Calculated properties

formula, symmetry, system, theory, remark, result
Si2N2O, Cmc21, "Ti on Si's site, charge -2, spin 1, about C1 symmetry, nucleus: O with 1 Si at 1.57 Å and 1 Ti at 1.91 Å, 1.91 Å from the atom with the most spin", HSE06, this charge is never the stable one; the ground state is unsure, ¹⁷O A-tensor eigenvalue of smallest magnitude 3.84 MHz; intermediate-magnitude principal value of the ¹⁷O hyperfine tensor 4.62 MHz; largest-magnitude principal value of the ¹⁷O hyperfine tensor 5.69 MHz; core contribution to the ¹⁷O Fermi contact term -0.31 MHz
amorphous In-Zn oxide (In:Zn = 1:3), -, "O atom (bonded to 2 In and 2 Zn; 3.89 Å from the defect) at an O vacancy holding two H (charge +2; as one H on metal and a hydroxyl; the missing O was bonded to 1 In and 3 Zn; nearest metals Zn at 2.0 Å, Zn at 2.3 Å, Zn at 2.4 Å, In at 2.4 Å and Zn at 3.2 Å)", LAK on r²SCAN geometries, such values missed their lab check; a learned potential made the glass, nuclear quadrupole coupling constant C_Q of ¹⁷O 3.39 MHz
"dissociative electron ionisation of an isolated Ir(CO)(NO) molecule into Ir(NO)⁺, neutral CO and 2 outgoing electrons", -, -, ωB97M-V//ωB97X-D3(BJ), "not checked against measurements; unsure, as CCSD(T) disagrees; includes a large, rough spin-orbit shift", thermodynamic threshold (T = 0 K) 10.23 eV
Pca2₁ HfO2 with 12.5% Ce on the cation sites, -, "stress-free, one quasi-random Hf28Ce4O64 cell, single domain, axis 1 the long one and 3 along the polarization as counted from fluorite", r2SCAN, not checked against measurements, piezoelectric stress coefficient e33 -1.42 C/m2; piezoelectric stress coefficient e31 -1.77 C/m2; piezoelectric stress coefficient e32 -1.39 C/m2; piezoelectric stress coefficient e15 -0.24 C/m2; piezoelectric stress coefficient e24 0.62 C/m2
TaAs, I41md, "free-standing 0.67 nm thick (112) film, 6 atomic layers, unlike faces with the top one Ta-terminated, 300 K, current along [1-10]", PBEsol + non-self-consistent spin-orbit coupling on rescaled r²SCAN geometries, not checked against measurements; functionals differ widely on its moments; very sensitive to the Fermi level, Sharvin conductance per width GSh/W at a Fermi-level offset of -0.2 eV 3.19 G₀/nm; Sharvin conductance per width GSh/W at a Fermi-level offset of -0.1 eV 2.84 G₀/nm; Sharvin conductance per width GSh/W at a Fermi-level offset of +0.1 eV 2.69 G₀/nm; Sharvin conductance per width GSh/W at a Fermi-level offset of +0.2 eV 2.93 G₀/nm
clean (100) surface of TiN, -, "MoO2Cl2 adsorbed on a full inhibitor layer of CF3COOH (bound by CF3COOH → C2O2F3* + ½ H2; 5.6 per nm²), 1.78 nm² cell, gas at 10 Pa", transition-state theory on r²SCAN+rVV10, not checked against measurements; with estimated vibrations, "log10 θeq of the intact molecule at 400 °C, neglecting reactions -11.1"
Hf2Si, I4/mcm, -, rev-vdW-DF2, not checked against measurements, "ΔGf(200 °C), harmonic approximation -0.705 eV/atom; ΔGf(300 °C), harmonic approximation -0.701 eV/atom; ΔGf(400 °C), harmonic approximation -0.697 eV/atom"
Al2Sr3Si2, Immm, "r2SCAN structure, axes a < b < c", LAK, -, areal ballistic conductance for transport normal to the (111) plane 0.219 ×10¹⁵ S/m²
the aqueous cleavage of the Si-N bond of SiF2-NH in the ring SiF2NH(SiH2NH)2 (a cluster model of silicon nitride) by HF, -, "3 further explicit waters, etchant at 1 mol/L, associative path", ωB97M-V/C-PCM//B3LYP-D4, this method missed its lab check; ωB97M-V's Si-N barriers are far below those from measured etch rates, Δ‡G at 25 °C (greatest increase from the reactants or any preceding local minimum) 56.7 kJ mol⁻¹; log10 of the Eyring rate constant per bond (s⁻¹) at 25 °C and 1 M etchant 2.9
"HfO2 (polar orthorhombic, No. 29) doped with Y and Nb on 6.25% and 6.25% of the cation sites respectively", -, "(001) film at +2% biaxial strain, one quasi-random Hf28Y2Nb2O64 cell, single domain, axis 1 the long one and 3 along the polarization as counted from fluorite", r²SCAN+rVV10, not checked against measurements, second-order elastic constant C44 88 GPa; second-order elastic constant C55 72 GPa; second-order elastic constant C66 109 GPa
bare W(110), -, "reaction Hf(NMe2)4 → C8H23HfN4* + H* (by C-H scission; Hf(NMe2)4 = tetrakis(dimethylamido)hafnium) at a full inhibitor layer of 1,3-diisopropylimidazol-2-ylidene (bound by IiPr → C9H15N2* + ½ H2; 1.3 per nm²), less one molecule per cell,, 1.48 nm² cell", optB88-vdW//r²SCAN+rVV10, not checked against measurements; an unconfirmed saddle; its electronic state is in doubt, "ΔE‡ relative to the separated reactants -2.07 eV; ΔE‡ (from the adsorbed state) 0.41 eV; ΔE‡ shift of the TS level by the inhibitor (inhibited − uninhibited, best site on each) 0.85 eV"
the reaction Mo(OH)Cl4* + H* → MoCl4* + H2O* on Mo(321), -, -, RPBE//rev-vdW-DF2, this method puts whole depositions too far uphill, reaction energy with each species adsorbed separately 0.69 eV